Computed values

r2SCAN predicts that substitutional O on N sites at the (10-12) twin boundary of WC-type TaN (solute on the roomiest N site, 0.69 nm² of boundary per solute atom) (remark: not checked against measurements) has a ΔE_seg from a substitutional site in bulk TaN (negative = attractive) of -1.27 eV.